compound; space group; system; theory; remark; ⁹¹Zr isotropic hyperfine coupling constant [MHz]
m-ZrO2; -; oxygen–silicon defect pair (O_{i}–Si_{Zr}), charge -1, spin 1/2, about C1 symmetry, nucleus: Zr with 8 O at 2.07 to 2.40 Å, 2.26 Å from the atom with the most spin; DD-PBE0 on HSE06 geometries; "this charge is never the stable one; the isotropic part is numerically unsure by about 3 MHz; the isotropic part lacks core polarization"; 10.9
HfZrO4; No. 7; tungsten–aluminum defect pair (W_{Hf}–Al_{Zr}), polar orthorhombic phase, Hf and Zr in alternate (001) planes, charge -2, spin 3/2, about C1 symmetry, nucleus: Zr with 7 O at 2.05 to 2.24 Å, 3.42 Å from the atom with the most spin; HSE; "hardly checked against measurements for such a metal; the isotropic part is numerically unsure by about 3 MHz; the isotropic part lacks core polarization"; -5.68
ZrSiO4; No. 141; hydrogen–aluminum defect pair (H_{i}–Al_{Si}), charge -1, spin 1/2, about C1 symmetry, nucleus: Zr with 8 O at 2.17 to 2.34 Å and 1 H at 2.49 Å, with the most spin; r2SCAN on HSE06 geometries; "hardly checked against measurements for such a metal; this charge is never the stable one; much of the isotropic part may be the PAW potential's error; the isotropic part is numerically unsure by about 3 MHz; the orbital term is left out, and may be large; the isotropic part lacks core polarization; in a test radical the isotropic part was over 25% off the all-electron value"; 158